compound; space group; functional; net magnetic moment [μB/atom]
Fe2RbSe3; Cmcm, #63; r2SCAN+rVV10; 0.00
Na3LiNp2O6; C2/m; r2SCAN+U; 0.50
Ni3Y7; P6_3mc, #186; r²SCAN; 0.25
Cu2CaO3; Cmmm, #65; r2SCAN+U; 0.00
CoFeY2Si2; P-4m2, #115; r²SCAN; 0.05
Mn6O7F5; P1, #1; r2SCAN+U; 0.00
CsCeSiS4; Pnma; r2SCAN+rVV10; 0.14
NiLuKO3; Cmcm, #63; r2SCAN+U; 0.00